DFT results

formula & symmetry & system & functional & average volume per atom [Å3/atom] \\
\hline
monoclinic Cd5 Hg1 Se6 & Cm, monoclinic & under uniaxial strain of -1.2% in the [100] direction & SevenNet-l3i5+D3(BJ) (machine-learned potential) & 28.8 \\